Simulation summary

Formula & Symmetry & Case & Functional & Result \\
\hline
Pt$_{2}$S$_{2}$Se$_{4}$Ti & - & sheet, -2% uniaxial strain along a shortest lattice vector & GFN1-xTB (tight binding) & calculated electronic band gap 0.40 eV \\
ordered In$_{0.25}$Ga$_{0.75}$As & Cm & +1.6% biaxial strain in the (100) plane, other dimensions held & PET-OMat-S+D3(BJ) (machine-learned potential) & energy relative to the unstrained structure 5.608 meV per atom; mean in-plane stress (negative in compression) 2.244 GPa \\